DFT results

According to r2SCAN+rVV10, a loss peak (mostly the scissor of NH2 bonded to Si) in the infrared difference spectrum (after less before, reacting groups only, field normal to the surface, 20 cm-1 line width) of the step N-MoF5* + N2H4 → N-MoF4(NHNH2)* + HF (earlier: MoF6 binds at N-H and loses F as HF; one surface proton had also moved) on β-Si3N4(0001) with 6.0 NH2 and 6.0 NH per nm² (1.5 nm² cell) (remark: not checked against measurements; the product may have lower forms) has an equivalent single-line IR intensity of the bleach (peak-height basis, per cell) of 91 km/mol.
According to r2SCAN+rVV10, a loss peak (mostly the O-H stretch of weakly hydrogen-bonded OH bonded to Si; the lower in wavenumber of 2 such) in the infrared difference spectrum (after less before, reacting groups only, field normal to the surface, 20 cm-1 line width) of the step O-HfCl3* + NH3 → O-HfCl2(NH2)* + HCl (earlier: HfCl4 binds at O-H and loses Cl as HCl) on Q³ α-cristobalite SiO2(101) surface (4.9 SiOH nm⁻²) (cell covering 1.6 square nanometres) (remark: not checked against measurements; the product may have lower forms) has an equivalent single-line IR intensity of the bleach (peak-height basis, per cell) of 110 km/mol.